Simulation summary

[r²SCAN+rVV10] tetragonal (P42/nmc) Hf0.5Zr0.5O2 with V on 12.5% of the cation sites and N on 6.25% of the anion sites, stress-free, one quasi-random Hf14Zr14V4O60N4 cell (remark: the tetragonal cell is distorted, and is tetragonal only on average): density = 7.787 g/cc, effective phonon frequency of the polar modes = 243 1/cm
[PBEsol] Al3Os2 [I4/mmm], disorder due to antisite defects, long-range order parameter 0.00, where 1 is ordered and 0 random, begun with parallel moments (remark: the lattice partly rebuilt itself on relaxing; a cell changed shape, which a film might not allow): density = 10.6 g/cc, volume change relative to the perfect crystal with the same number of lattice sites (uncertainty at least 0.5 percentage points) = 5.7 %
[RPBE on rescaled r²SCAN cells] amorphous-phase W39Si23N38, nonmagnetic calculation (remark: not checked against measurements; a learned potential made the glass): density = 10.66 g/cc
[rev-vdW-DF2] solid Si2H6S (SMILES [SiH3]S[SiH3]), molecular crystal, space group Pbcn, 8 formula units per primitive cell: density = 1.260 g/cc, smallest unit cell dimension = 7.918 angstrom, median of the three unit-cell edge lengths = 8.639 angstrom, longest lattice parameter = 14.529 angstrom
[r²SCAN+rVV10] polar Pca2₁ HfO2 containing Ba on 3.12% of cation sites together with compensating O-site vacancies on 1.56% of O sites, (001) film, equibiaxial strain -3%, one SQS realization, cell contents Hf31BaO63: density = 10.798 g/cc, effective phonon frequency of the polar modes = 330 1/cm
[rev-vdW-DF2] solid Sn(tBu)2(OAc)2, crystal of discrete molecules packed in P21/c, 4 f.u. in the primitive cell: density = 1.585 g/cc, lattice parameter (unique axis) = 15.342 angstrom
[r²SCAN+rVV10] polar orthorhombic (Pca21) HfO2 with Ca on 3.12% of the cation sites and compensating vacancies on 1.56% of the O sites, (001) film at -1% biaxial strain, one quasi-random Hf31CaO63 cell: density = 10.404 g/cc, effective phonon frequency of the polar modes = 318 1/cm
[r²SCAN+rVV10] polar Pca2₁ ZrO2 containing Sc on 6.25% of cation sites together with compensating O-site vacancies on 1.56% of O sites, (001) film, equibiaxial strain -3%, one SQS realization, cell contents Zr30Sc2O63: density = 6.112 g/cc, effective phonon frequency of the polar modes = 326 1/cm
[r²SCAN+rVV10] Al2SiO5 glass, over 5 realizations of a 112-atom cell (remark: a learned potential made the glass): density = 2.81 g/cm³
[rev-vdW-DF2] solid In2(C8H18As)2(Et)4 (C8H18As has SMILES CC(C)(C)[As-]C(C)(C)C), molecular crystal, space group P2/c, 2 formula units per primitive cell: density = 1.580 g/cc, lattice parameter (unique axis) = 11.684 angstrom
[r²SCAN+rVV10] monoclinic (P21/c) ZrO2 with Y on 3.12% of the cation sites and F on 1.56% of the anion sites, stress-free, one quasi-random Zr31YO63F cell: density = 5.805 g/cc, effective phonon frequency of the polar modes = 347 1/cm
[r²SCAN+rVV10] Hf0.5Zr0.5O2:Cd (6.25 cat%) in the monoclinic P21/c phase with compensating V_O on 3.12% of sites, zero stress, one Hf15Zr15Cd2O62 special quasirandom structure (SQS): density = 7.833 g/cc, effective phonon frequency of the polar modes = 343 1/cm
[r²SCAN+rVV10] magnesium- and hafnium-codoped wurtzite Al0.67Sc0.33N, with 8.33% and 8.33% of cation sites occupied, respectively, zero stress, one Al24Sc16Hf4Mg4N48 special quasirandom structure (SQS): density = 4.116 g/cc, effective frequency of polar phonons polarised perpendicular to c = 595 1/cm, effective polar-mode frequency along the c-axis = 429 1/cm
[PBEsol] CuAl [C2/m], randomly placed Cu vacancies, 12.0 per 100 lattice sites, or 24% of the Cu sites: density = 4.85 g/cc, volume change relative to the perfect crystal with the same number of lattice sites (uncertainty at least 0.5 percentage points) = -5.4 %
[r²SCAN+rVV10] m-phase ZrO2 with P21/c symmetry, -3% biaxial strain relative to the polar phase's (111) plane, lowest-energy orientation for this phase: density = 5.993 g/cc, effective phonon frequency of the polar modes = 350 1/cm
[rev-vdW-DF2] solid Ru(C5Me5)(C10H11) (C10H11 has SMILES [CH2-]C(C)=Cc1ccccc1), crystal of discrete molecules packed in P21/c, 4 f.u. in the primitive cell: density = 1.500 g/cc, lattice parameter (unique axis) = 7.071 angstrom
[r²SCAN+rVV10] polar orthorhombic (Pca21) ZrO2 with La on 12.5% of the cation sites and compensating vacancies on 3.12% of the O sites, with the dopants filling adjacent cation planes in turn, normal to the polar phase's b axis, stress-free, Zr28La4O62 cell: density = 6.043 g/cc, effective phonon frequency of the polar modes = 252 1/cm
[r²SCAN+rVV10] wurtzite-structure GaN with 8.33% of its cation sites occupied by In, (0001) film, equibiaxial strain +1%, one SQS realization, cell contents Ga44In4N48: density = 6.162 g/cc, effective frequency of polar phonons polarised perpendicular to c = 532 1/cm, effective polar-mode frequency along the c-axis = 513 1/cm
[PBEsol] CoSi [P2_13], randomly distributed N interstitials, c = 12.0/100 per lattice site (remark: not fully relaxed): density = 6.37 g/cc, volume change relative to the perfect crystal with the same number of lattice sites (uncertainty at least 0.5 percentage points) = 11.6 %
[r²SCAN+rVV10] wurtzite GaN with Be on 4.17% of the cation sites and Ti on 4.17% of the cation sites, stress-free, one quasi-random Ga44Be2Ti2N48 cell: density = 5.955 g/cc, effective frequency of polar phonons polarised perpendicular to c = 555 1/cm, effective polar-mode frequency along the c-axis = 529 1/cm
[rev-vdW-DF2] solid Mo(C5H5)(allyl)(CO)2, disordered molecular solid treated as ordered, P21/c symmetry, primitive cell of 8 formula units, packing assumed from the corresponding chromium compound: density = 1.815 g/cc, lattice parameter (unique axis) = 13.280 angstrom
[r²SCAN+rVV10] hydrogenated amorphous silicon carbonitride (SiCN:H) with 39% H (remark: the glass is a bond-switching model): density = 1.89 g/cc
[r²SCAN+rVV10] polar orthorhombic ZrO2 (No. 29) with Sr on 6.25% of cation sites, filling adjacent cation planes perpendicular to the b axis one after another, and compensating vacancies on 3.12% of O sites, variable-cell relaxation to zero stress, Zr30Sr2O62 supercell: density = 5.889 g/cc, effective phonon frequency of the polar modes = 295 1/cm
[r²SCAN+rVV10] Pca2₁ Hf0.5Zr0.5O2 with 12.5% Ti on the cation sites, zero stress, one Hf14Zr14Ti4O64 special quasirandom structure (SQS): density = 7.864 g/cc, effective phonon frequency of the polar modes = 287 1/cm